Computed values

When polar orthorhombic (Pca21) HfO2 with Al on 6.25% of the cation sites, compensating vacancies on 1.56% of the O sites and uncompensated vacancies on 1.56% of the O sites (stress-free, one quasi-random Hf30Al2O62 cell, single domain, axis 1 the long one and 3 along the polarization as counted from fluorite) is calculated with GGA-PBEsol (remark: not checked against measurements), the elastic modulus C44 is 74 GPa, the elastic modulus C55 is 68 GPa and the elastic modulus C66 is 112 GPa.
We ran r²SCAN-D4//ωB97X-D3(BJ) on the gas-phase adduct of PtCl2(CO) with CH3CH2I preceding oxidative addition to form Pt(C2H5)Cl2I(CO) (in the singlet electronic state) (remark: not checked against measurements) and found that its enthalpy relative to the separated reactants at 298 K is -119.2 kJ/mol.
When CsCl-type IrAl(110) under a thin melt-quenched SiO2 layer deposited with about 4 extra O atoms per nm² (41 atoms/nm² layer, averaged over 2 samples, 101 Å² surface cell) is calculated with PBEsol + Boltzmann transport (remark: the same calculation in r2SCAN missed its lab check on pure metals; a learned potential made the layer; a wider cell would probably scatter more), the degree of diffuse electron scattering, 1 - p (0 when purely specular) is 0.468, the direction-averaged (ρ − ρ_bulk)·d per surface of a thick film is 19.10 μΩ cm nm, the one surface's contribution to (ρ − ρ0)d in a thick film with current along [001] is 14.15 μΩ cm nm and the one surface's contribution to (ρ − ρ0)d in a thick film with current along [1-10] is 23.87 μΩ cm nm.
We ran ωB97M-V//ωB97X-D3(BJ) on gaseous Mn(allyl)2⁻ (quintet, anion of: bis(allyl)manganese) (remark: the triplet is spin-contaminated, so the true gap may differ much; a ground state's spin is unsure) and found that its E(triplet) − E(quintet) is 0.26 eV.
When Pt_3 on clean Ti-terminated TiN(111) (lowest-energy geometry found, no chemical reaction with the support) is calculated with r²SCAN+rVV10 (remark: this method missed its lab check; the program warned about an electronic state; the slab's magnetism may be an artefact), the −E_form per atom of the adsorbed cluster, relative to isolated adatoms (positive = stable) is 0.10 eV, the detachment energy of one atom to an isolated adatom is 0.20 eV, the energy per atom relative to the bulk metal is -1.11 eV and the per-atom atomisation energy of the adsorbed cluster into gas-phase atoms, leaving the clean slab is 7.22 eV.
When coherently strained Ni on Zn(0001) (film thickness of 3 monolayers) is calculated with r²SCAN+rVV10, the work function Φ is 4.65 eV, the shortest adlayer–Zn(substrate) interatomic distance, first adlayer is 2.50 Å, the q_Bader per atom (first layer) is -0.10 e, the surface-layer spin moment per atom, magnitude, from Hirshfeld analysis is 0.85 Bohr magnetons and the d-band center of the topmost atomic layer (EF = 0) is -1.68 eV.
We ran r²SCAN ΔSCF on r²SCAN+rVV10 geometries on a surface Co atom (bonded to 7 Si, and to Al of the adsorbate; 0.6 Å below the adsorbate-free surface's top heavy atom; one of 3 alike) beside reacted AlMe3 (split into CH3Al (on Co and Si) and 2 × CH3 (on Si)) on uncovered (111) face of CoSi2 with a terminal silicon–cobalt–silicon trilayer (surface coverage 0.91 nm⁻²) (remark: its lab check passed, but had no case like this; its calibration, in a metal, may not carry over; other products may be lower) and found that its Co 2p3/2 core-level binding energy relative to EF (calibrated against one experimental peak) is 778.22 eV.
When 2L WS2 (parallel, AbA/AbA) (biaxial strain of +2%, stacking sequence read from the bottom up, capital letters denote anions) is calculated with HSE06-D3(BJ) on r²SCAN+rVV10 geometries (remark: not checked against measurements; sensitive to the layer spacing, which this method didn't relax), the ΔE relative to AbA BcB stacking is 126.75 meV per unit cell.
When the transition state of the gas-phase reaction MoCp2 + Si(NH2)4 → MoH(NHSi(NH2)3)Cp2 (triplet path; second reactant: a molecular model of an amino group; surface modeled: silicon nitride) is calculated with ωB97X-D3(BJ), the H-N distance (breaking bond) is 1.42 Å, the MBO of the breaking H–N bond is 0.30, the r_Mo–H (forming bond) is 1.72 Å, the BO_Mayer(Mo–H) of the forming bond is 0.62, the r_Mo–N (forming bond) is 2.13 Å and the BO_Mayer(Mo–N) of the forming bond is 0.44.
When CH3CH2I(ads) → CH3CHI(ads) + H(ads) on the Ir(111) surface is calculated with RPBE//rev-vdW-DF2 (remark: a reactant or product has no intact minimum), the intrinsic activation energy of the surface step, from the adsorbed reactant is 0.98 eV and the ETS relative to the gas-phase reactant is 0.83 eV.
We ran transition-state theory on PBE0-D3(BJ) on the gas-phase reaction Hf(NMe2)3(OMe) → HfH(NMe2)3 + HCHO (remark: not checked against measurements; the saddle lies below the separated products) and found that its lg(k∞/s⁻¹) at T = 200 °C is -14.8, its lg(k∞/s⁻¹) at T = 300 °C is -9.9 and its lg(k∞/s⁻¹) at T = 400 °C is -6.4.
We ran r²SCAN+rVV10 on AlN in the NaCl (B1) structure containing 8.33% boron on the metal sites (cell and ions relaxed to zero stress, single Al44B4N48 SQS cell) (remark: this method missed its lab check) and found that its relative energy (wurtzite phase = 0) is 373.1 meV per formula unit.
We ran r²SCAN+rVV10 on (ethylcyclopentadienyl)(pyrrolyl)ruthenium adsorbed on Cu2O(100) with 5.6 bridging OH per nm² (a model of copper's native oxide) (1.43 nm² cell) and found that its adsorption-induced change in cell dipole moment, positive with the positive end outward is 0.53 e Å, its zero-point energy correction to the adsorption energy is 0.02 eV and its entropy of adsorption in the harmonic approximation at 250 °C and 1 bar is -193 J/(mol K).
When an O atom (bonded to 2 In and 1 Ga; to 3 In and 1 Zn without the defect; 2.42 Å from the defect) at an O vacancy (charge +2; the missing O was bonded to 2 In and 2 Ga; nearest metals In at 2.2 Å, Ga at 2.2 Å, Ga at 2.3 Å, In at 2.4 Å and In at 3.0 Å) in amorphous In-Ga-Zn oxide (In:Ga:Zn = 3:2:1) is calculated with r²SCAN (remark: such values missed their lab check; a learned potential made the glass; includes a lasting rearrangement of the glass), the ¹⁷O quadrupolar coupling constant C_Q is 4.73 MHz and the EFG asymmetry parameter η is 0.49.
We ran r²SCAN+rVV10//rev-vdW-DF2 on the decomposition of surface-bound HCOOH to surface-bound HCOO and H on Rh(111) with 4.0 coadsorbed C atoms per nm² (1.01 nm² surface supercell) (remark: the same calculation in rev-vdW-DF2 missed its lab check on clean surfaces' barriers; any barrier to entering the layer is left out; the slab's lower magnetic state isn't used) and found that its ETS relative to the gas-phase reactant is -0.30 eV.
We ran binary-encounter-Bethe (BEB) theory on Hartree-Fock orbitals with an ωB97M-V threshold on gaseous Ru(CO)2(NH3) (name: amminedicarbonylruthenium) (remark: not checked against measurements; Hartree-Fock's electronic state may differ from DFT's) and found that its total ionization cross section at an incident electron energy of 50 eV is 14.0 Å², its total ionization cross section at an incident electron energy of 70 eV is 15.1 Å², its total ionization cross section at an incident electron energy of 100 eV is 15.0 Å², its total ionization cross section at an incident electron energy of 200 eV is 12.4 Å², its total ionization cross section at an incident electron energy of 500 eV is 7.57 Å² and its total ionization cross section at an incident electron energy of 1000 eV is 4.66 Å².
We ran RPBE on the Cu(100) surface at 1/4 monolayer nitrogen coverage (remark: the added element's arrangement is assumed) and found that its vacuum work function is 4.76 eV.
When the reaction Hf(NMe2)4 → C8H23HfN4* + H* (by C-H scission; Hf(NMe2)4 = tetrakis(dimethylamido)hafnium) at a full inhibitor layer of 3-hexyne (bound by hexyne → C6H9* + ½ H2; 3.2 per nm²), less one molecule per cell, on pristine Ru(0001) (1.57 nm² periodic slab, gas held at 10 Pa) is calculated with transition-state theory on rev-vdW-DF2//r²SCAN+rVV10 (remark: not checked against measurements; with estimated vibrations), the Arrhenius activation energy of the reaction from the adsorbed state at 250 °C is 0.83 eV, the common logarithm of the forward reaction rate coefficient (per second, from the adsorbed state) at 250 °C is 0.6, the log10 of the back-reaction rate constant in s⁻¹ at 250 °C is 8.5 and the log10 of the reaction probability at 250 °C is -14.1.
We ran LAK on r²SCAN geometries on an O atom (bonded to 2 In, 1 Ga and 1 Zn; 3.65 Å from the defect) at an O vacancy holding one H (charge -1; as H on metal; the missing O was bonded to 1 In and 2 Ga; nearest metals Ga at 1.5 Å, Zn at 1.6 Å, Zn at 2.3 Å, Ga at 2.5 Å and Ga at 3.0 Å) in InGaZnO4 (amorphous) (remark: such values missed their lab check; a learned potential made the glass; metals trap two of the electrons, and in HSE06 such forms are almost never as stable as charge +1) and found that its ¹⁷O quadrupolar coupling constant C_Q is -1.19 MHz.
We ran PBEsol ΔSCF on r²SCAN+rVV10 geometries on a C atom (in C8H11O2Si; bonded to H and 2 C; one of 5 alike) of reacted SiPh(OMe)3 (split into C8H11O2Si (on O) and CH3O (on Si)) on dehydrated a-SiO2 (strained, exposed Si sites, 1.4 free OH nm⁻²) (surface coverage 0.69 nm⁻²) (remark: not checked against measurements; one small patch, and a learned potential made the glass; the surface is metastable, as it has a lower form; other products may be lower) and found that its core-level C 1s binding-energy shift (relative to C bonded to H and 2 C in gaseous SiPh(OMe)3, 1.39 and 1.39 Å from its heavy neighbours) is -0.62 eV.
When the selenium–gold neutral-atom pair in isolation (lowest state found, classical two-body scattering using the repulsive portion of V(R), COM collision energy) is calculated with scalar-relativistic LDA (remark: not checked against measurements), the momentum-transfer cross section at 100 eV is 4.79 Å², the momentum-transfer cross section at 300 eV is 3.19 Å², the momentum-transfer cross section at 1000 eV is 1.83 Å² and the momentum-transfer cross section at 3000 eV is 1.01 Å².
When a Zn atom (bonded to 5 O at 1.96 to 2.21 Å; 5.1 Å into the amorphous InGaZnO4 from the interface) in a stack of amorphous SiO2 on amorphous InGaZnO4 (model 2) is calculated with r²SCAN ΔSCF on HSE06 geometries (remark: atoms' shifts narrowly missed their lab check; one small model of the interface), the Zn 2p binding energy shift relative to the average inside the amorphous InGaZnO4 is -0.18 eV.
When the (100) facet of Ag is calculated with GGA-PBEsol, the vacuum work function is 4.39 eV.
We ran r²SCAN on N on O's site in amorphous In-Ga-Zn oxide (In:Ga:Zn = 1:4:1) (at an O site originally bonded to Ga at 1.87 Å, Ga at 2.10 Å, In at 2.18 Å) (remark: a learned potential made the glass; not checked against measurements, and a related check on crystals missed; a single hole may be bound too weakly; one site in one model) and found that its effective U of the defect is 1.33 eV.